Simulation summary

| Compound | Space group | System | Functional | Remark | Result |
|---|---|---|---|---|---|
| (100) CoSiZr surface | P4/nmm, tetragonal | 16.7 Å film | HSE06 | - | calculated band gap 0.0 eV |
| Si4Sn | C2/c, monoclinic | substitutional phosphorus impurity at the silicon site (P_Si) (site 2 of 4), 1 in 24 | HSE06 | doubtful | substitution energy 0.4 eV |
| (100) Cu3Ni8 surface | C2/m, monoclinic | 7.5 Å film | HSE06 | doubtful | work function 4.3 eV |
| BaMo2Se3W | P21/m, monoclinic | - | PET-MAD-S 1.6 (machine-learned potential) | - | formation energy -0.9 eV/atom |
| (11-20) Cd4MgTe5 surface | R3m, rhombohedral | 6.9 Å film | HSE06 | - | ionization potential 5.8 eV |
| Co2FePt | I-4m2, tetragonal | - | PET-OMat-S (machine-learned potential) | - | volume 12 Å³/atom |
| (010) CaMg5Pt6 surface | Cmmm, orthorhombic | 6.4 Å film | HSE06 | - | calculated band gap 0.0 eV |
| Co3Rh2Ru3 | Pmm2, orthorhombic | - | BEEF-vdW | doubtful: it includes the strain energy of another functional's geometry | energy of mixing from Ru3Rh5 and Ru3Co5 in the Pmm2 structure 7.895 meV/atom |
| Au2RhY | P4/mmm, tetragonal | substitutional hafnium impurity at the yttrium site (Hf_Y), 1 in 8 | r²SCAN+SOC | - | substitution energy 0.7 eV |
| NbS8Sn3 | P2/m, monoclinic | nanosheet, 1 layer | HSE06+D3(BJ) | - | calculated band gap 0.0 eV |
| As4Ga6InSb3 | P1, triclinic | neutral antimony vacancy (V_Sb) (site 1 of 3), 28-atom cell, from the pure elements | mBEEF | doubtful: it includes the strain energy of another functional's geometry | formation energy 2.9 eV |
| AlIn3ScTe6Y | C2, monoclinic | - | r²SCAN | - | mean distance from Sc to its 6 nearest neighbours 2.970 Å; mean distance from Al to its 6 nearest neighbours 2.866 Å |